Simulation summary

Formula & Case & Theory & Remark & Result \\
\hline
bare GaN(10-10) & In atom (bonded to 3 C, and to N of the surface) of intact adsorbed InMe3, coverage 1.01 per nm² & HSE06 ΔSCF on r²SCAN+rVV10 geometries & its lab check passed, but had no case like this; its calibration, in a metal, may not carry over; at best metastable, as a reacted form is lower & In 3d5/2 core-level binding energy (CLBE, from the surface's pre-adsorption vacuum level, aligned to one measured peak) 448.60 eV \\
a-InZnO (In:Zn = 1:3) & O atom (bonded to 1 In and 3 Zn; 3.28 Å from the defect) at an O vacancy (charge +2; the missing O was bonded to 1 In and 3 Zn; nearest metals Zn at 2.2 Å, Zn at 2.2 Å, In at 2.6 Å, Zn at 2.6 Å and Zn at 3.5 Å) & LAK on r²SCAN geometries & such values missed their lab check; a learned potential made the glass & C_Q (e²qQ/h) of ¹⁷O 2.47 MHz \\
model 3 of the SiO$_2$/Si(001) interface & Si atom (bonded to 3 Si at 2.32 to 2.33 Å; 2.8 Å from the defect's centre; 5.1 Å into the Si from the interface) at a Si vacancy with added 3 H (charge +1; 3.3 Å into the Si from the interface) in a stack & HSE06 & one small model of the interface & ground-state intrinsic atomic orbital (IAO) charge on the silicon atom 0.25 e \\
RuAl(110)/α-quartz SiO$_2$(0001) CSL heterointerface (O-terminated SiO$_2$) with interstitial B & solute coverage 1 atom per 1.26 nm², 10:6 coincidence cell, 0° rotation, SiO$_2$ strained 1.1% and -1% & RPBE & not checked against measurements; an idealized interface, with no sites tried inside the SiO2; the partner has distorted; a lower, rearranged form isn't counted; the host has moments that may be an artifact; the interface was relaxed in a higher electronic state & segregation energy at the most stable site, relative to an interstitial site in bulk RuAl (negative = favourable) -1.14 eV \\